In the lab, AlSb (F-43m) shows a formation enthalpy of -50.4 kJ/mol (zincblende, 298.15 K).
Q: What does HSE06 give for AlSb (F-43m)?
A: The formation energy per atom is -0.3 eV atom⁻¹.

Q: What does r2SCAN give for yttrium silver antimonide (YAgSb2) (P4/nmm)?
A: The formation energy per atom is -0.7 eV atom⁻¹.

Q: What does r2SCAN+rVV10 give for Mn4Fe(OH)10F9·2H2O (P1)?
A: The formation energy per atom is -1.7 eV atom⁻¹.

Q: What does r2SCAN+rVV10 give for strontium magnesium telluride (SrMgTe2) (P-3m1)?
A: The formation energy per atom is -1.5 eV atom⁻¹.

Q: What does PBEsol give for Tl2Cu5Te5 (Cmcm)?
A: The formation energy per atom is -0.1 eV atom⁻¹.

Q: What does r2SCAN give for GeNb3N4 (P-3m1)?
A: The formation energy per atom is -0.7 eV atom⁻¹.

Q: What does r2SCAN give for Be4BPS4 (R3m)?
A: The formation energy per atom is -1.0 eV atom⁻¹.

Task: estimate the r2SCAN result for Ba5Ta2O10 (Ama2).
Answer: formation energy per atom -3.2 eV atom⁻¹